Calculated properties

GGA-PBEsol predicts that neutral Zn on the Cu site (Zn_Cu) (14-fold site) in TaCu3Zn2 [P4/mmm] (24 atoms per supercell) has a density of states within about 0.4 eV of the Fermi level of 0.387 states/eV per atom.

GGA-PBEsol predicts that a substitutional Sb impurity at the As site (Sb_As) in Sc4AsSe3 [I4/mmm] (on 1 of 4 sublattice sites) has a density of states within about 0.4 eV of the Fermi level of 0.514 states/eV per atom.